DFT results

Q: What does PET-OMat-S (machine-learned potential) give for In<sub>2</sub>GaP<sub>2</sub>As (Immm)?
A: The V/N is 20.6 Å3/atom.

Task: estimate the r2SCAN result for an ultrathin sheet of ZrSnS<sub>2</sub>Se<sub>2</sub> (under an in-plane biaxial strain of +0.5%).
Answer: nearest-neighbor distance averaged over all atoms 2.606 Å, thickness t measured between outermost atomic centres 3.182 Å, shortest S–neighbor distance in the first coordination shell 2.539 Å and maximum first-shell bond length around sulfur 2.698 Å